PdAuIn4 (space group P4/mmm)
functional: WC
density of electronic states g(E) within roughly 0.2 eV on either side of the Fermi level: 0.343 states/eV per atom